Calculated properties

H2O adsorbed on Si-terminated MnP-type RhSi(011) (axes b < a < c) precovered with 12.6 Si per nm², 1.58 nm² cell by r2SCAN+rVV10//rev-vdW-DF2 (remark: the same calculation in rev-vdW-DF2 missed its lab check on clean surfaces; the surface itself rearranges; the layer rearranges into a higher form than its reference, and a lower one may exist; the search may have missed a lower arrangement of the layer) -> E_ads (negative if bound) -0.61 eV, coverage-induced change in adsorption energy from the clean surface (positive if weaker) 0.16 eV
GeS2 (amorphous), reaction Ge-S + H2S → Ge-SH + H-S of one molecule with one Ge-S bond, attack on the Ge of an GeS3 unit at one 2.14 Å bond chosen for a low saddle point, leaving S shared by 2 Ge with a bridging angle of 100° by rev-vdW-DF2 on r2SCAN+rVV10 geometries (remark: the same calculation in r2SCAN+rVV10 missed its lab check on reaction energies; a learned potential made the glass; the attacked bond doesn't fully break) -> energy of the product minus that of the free molecule plus the empty glass -0.84 eV
gaseous Ti(C6H6)2, 10 Pa in 100 Pa N2 by unimolecular rate theory on CCSD(T)//PBE0-D3(BJ) (remark: the same calculation in ωB97M-V missed its lab check on main-group rates; the fastest channel needs a change of spin, so may be far slower; the program warned about an electronic state; a ground state's spin is unsure) -> log10 of an upper bound on the total one-step unimolecular decomposition rate in s⁻¹ at 100 °C -29.5, log10 of an upper bound on the total one-step unimolecular decomposition rate in s⁻¹ at 200 °C -18.9, log10 of an upper bound on the total one-step unimolecular decomposition rate in s⁻¹ at 300 °C -12.1, log10 of an upper bound on the total one-step unimolecular decomposition rate in s⁻¹ at 400 °C -7.3, T(k_tot,upper = 0.01 s⁻¹) for one-step unimolecular decomposition 560 °C
gas-phase dissociative electron attachment e⁻ + BMe2(dmp) → BMe2 + dmp⁻, dmp: 3-dimethylaminopropyl by B2GP-PLYP-D3(BJ)//ωB97X-D3(BJ) (remark: not checked against measurements) -> Eth (thermochemical, 0 K) 4.87 eV